Simulation summary

Crystal	Symmetry	Theory	Remark	NaLiBe<sub>2</sub>Sb<sub>2</sub>–NaAgBe<sub>2</sub>Sb<sub>2</sub> mixing energy (P-3m1 endmembers as reference) [meV atom⁻¹]
Be<sub>4</sub>AgLiNa<sub>2</sub>Sb<sub>4</sub>	C2/m	GGA-PBEsol	doubtful: the cell and its end members may not have kept one structure	5.718